First-principles data

At the MACE-MPA-0 (machine-learned potential) level, Zn substituting for Cd (site 1 of 2) in MgCdTe2 (Cm) (1 in 12) shows a substitution energy of 0.04 eV.
According to PET-OMat-S (machine-learned potential), substitutional lead on the manganese site (Pb(Mn)) in L12 MnNi3 (Pm-3m, #221) (on 1 of 8 sublattice sites) has a substitution energy of 1.51 eV.
At the r²SCAN level, substitutional arsenic on the selenium site (As(Se)) in Hg1 Mg3 Se4 (P-43m, #215) (on 1 of 16 sublattice sites) shows a substitution energy of 2.81 eV.
According to r2SCAN+D3(BJ)-ATM, Li substituting for Au (site 4 of 5) in Mg3Au12In (P4/mmm) (1 in 24) has a substitution energy of -0.65 eV.
According to PET-OMat-S (machine-learned potential), substitutional bromine on the tellurium site (Br(Te)) in Os1 Sc6 Te2 (P-62m, #189) (on 1 of 6 sublattice sites) has a substitution energy of 1.01 eV.
According to r²SCAN, Cu substituting for Co in BaCoGa4 (Pmma) (1 in 4) has a substitution energy of 0.13 eV.
According to PET-OMAD-S (machine-learned potential), Pb substituting for In in CsCl-type RhIn (Pm-3m) (1 in 16) has a substitution energy of 1.24 eV.
According to DFT-LDA, In substituting for Sn in Cd3SnSe4 (I-42m) (1 in 4) (remark: doubtful: it includes the strain energy of another functional's geometry) has a substitution energy of -0.39 eV.
According to HSE, substitutional manganese on the tungsten site (Mn(W)) (6-fold site) in Hf1 W2 (P63/mmc, #194) (on 1 of 24 sublattice sites) (remark: doubtful: a missing or small moment may come from starting with too little spin, or none) has a substitution energy of 1.89 eV.
At the DFT-LDA level, substitutional lead on the molybdenum site (Pb(Mo)) in Al1 Mo1 Pd6 (P4/mmm, #123) (on 1 of 4 sublattice sites) (remark: doubtful: it includes the strain energy of another functional's geometry) shows a substitution energy of -0.91 eV.
At the PET-OMAD-S (machine-learned potential) level, P substituting for Ge (next to 1 Ge and 3 Si) in SnGeSi4 (P3m1) (1 in 6) shows a substitution energy of 0.40 eV.
According to DFT-LDA, substitutional phosphorus on the selenium site (P(Se)) (site 2 of 2) in As1 Bi1 Sc4 Se2 (P2/m, #10) (on 1 of 8 sublattice sites) (remark: doubtful: it includes the strain energy of another functional's geometry) has a substitution energy of -0.03 eV.
According to HSE, Rh substituting for Al (site 2 of 2) in D022 NbAl3 (I4/mmm) (1 in 27) (remark: doubtful: it includes the strain energy of another functional's geometry) has a substitution energy of 0.16 eV.
At the rVV10 level, substitutional bismuth on the tellurium site (Bi(Te)) (site 2 of 2) in Mo2 S1 Se2 Te1 (Cm, #8) (on 1 of 4 sublattice sites) shows a substitution energy of 1.29 eV.
At the HSE level, substitutional phosphorus on the boron site (P(B)) (next to 1 B and 2 C) in B2 C1 Y1 (Pbam, #55) (on 1 of 16 sublattice sites) shows a substitution energy of 1.48 eV.
According to r²SCAN, substitutional manganese on the magnesium site (Mn(Mg)) in Mg1 S1 Sc3 (Pm-3m, #221) (on 1 of 8 sublattice sites) (remark: doubtful: it includes the strain energy of another functional's geometry) has a substitution energy of 0.81 eV.
At the r2SCAN+rVV10 level, Hg substituting for Ga (site 2 of 3) in GaAlO3 (Cm) (1 in 9) shows a substitution energy of 5.47 eV.
According to vdW-DF2, substitutional bismuth on the antimony site (Bi(Sb)) in Hf6 In1 Sb1 (Pm-3, #200) (on 1 of 4 sublattice sites) has a substitution energy of 0.74 eV.
At the GGA-PBEsol level, Sb substituting for Cr in Cr2B (I4/mcm) (1 in 16) shows a substitution energy of 3.07 eV.
According to PET-OMat-S+D3(BJ) (machine-learned potential), Sc substituting for Th in ThSnI6 (P-31c) (1 in 4) has a substitution energy of 1.08 eV.
According to PET-OMat-S (machine-learned potential), substitutional boron on the silicon site (B(Si)) in Ge1 Si2 Sn1 (Fmm2, #42) (on 1 of 16 sublattice sites) has a substitution energy of 0.76 eV.
At the GGA-PBEsol level, substitutional tungsten on the tantalum site (W(Ta)) in TaAs (tantalum arsenide) (I41md, #109) (on 1 of 18 sublattice sites) shows a substitution energy of 1.29 eV.
According to r²SCAN, substitutional nickel on the aluminum site (Ni(Al)) in Al1 Ti2 W1 (P4/mmm, #123) (on 1 of 8 sublattice sites) has a substitution energy of 0.95 eV.
According to r²SCAN, substitutional silicon on the germanium site (Si(Ge)) (site 2 of 5) in Ge5 Sn2 (P-1, #2) (on 1 of 20 sublattice sites) has a substitution energy of 0.10 eV.
At the mBEEF level, substitutional antimony on the lead site (Sb(Pb)) in Pb1 S3 Sn2 (P-3m1, #164) (on 1 of 4 sublattice sites) (remark: doubtful: it includes the strain energy of another functional's geometry) shows a substitution energy of 1.45 eV.
At the r²SCAN level, substitutional antimony on the lead site (Sb(Pb)) in a sheet of At1 F1 Pb1 (on 1 of 8 sublattice sites) shows a substitution energy of 2.20 eV.
According to HSE, substitutional sulfur on the carbon site (S(C)) in rock-salt niobium carbide (on 1 of 27 sublattice sites) (remark: doubtful) has a substitution energy of 0.66 eV.
At the r²SCAN level, substitutional zinc on the indium site (Zn(In)) in NaCl-type indium monotelluride (on 1 of 16 sublattice sites) (remark: doubtful) shows a substitution energy of 0.28 eV.
According to PET-OMat-S (machine-learned potential), substitutional gallium on the aluminum site (Ga(Al)) in Ag6 Al2 La1 (P4/mmm, #123) (on 1 of 8 sublattice sites) has a substitution energy of -0.14 eV.
According to SevenNet-l3i5+D3(BJ) (machine-learned potential), As substituting for Se (site 2 of 5) in Sn4S3Se5 (P3m1) (1 in 15) has a substitution energy of 0.99 eV.
According to GGA-PBEsol, W substituting for Nb in Nb2Ni9Cu (P4/mmm) (1 in 8) has a substitution energy of 0.83 eV.
At the MS2 level, substitutional tin on the indium site (Sn(In)) in Al1 Bi2 In1 (I-42d, #122) (on 1 of 8 sublattice sites) (remark: doubtful: it includes the strain energy of another functional's geometry) shows a substitution energy of 0.40 eV.